Simulation summary

| Compound | Symmetry | Functional | Result |
|---|---|---|---|
| tetragonal AlSi5As8 | P-42m, #111 | DFT-r2SCAN | volume 21.9 Å³/atom |
| orthorhombic NaLiAgTaS4 | I222, #23 | r2SCAN+rVV10 | net moment 0.00 μB/atom |